Simulation summary

With DFT (r2SCAN), we obtain for β-Ga2O3 (C2/m) with Se on 5.56% of the O sites (3.2×10²¹ cm⁻³) (periodic array of neutral dopants, site beside 3 Ga (1 of them tetrahedral), at the undoped r2SCAN lattice, no spin-orbit coupling) (remark: not checked against measurements; the valence band edge is ill-defined) a calculated mean energy of the second-lowest impurity band in the gap (above the valence band edge) of 0.66 eV, a calculated bottom of the second-lowest impurity band in the gap (above the valence band edge) of 0.44 eV, a calculated top of the second-lowest impurity band in the gap (above the valence band edge) of 0.87 eV, a filling of the second-lowest impurity band in the gap of 100 %, a share on Se of the second-lowest impurity band in the gap of 35 % and a share on Se's neighbors of the second-lowest impurity band in the gap of 11 %.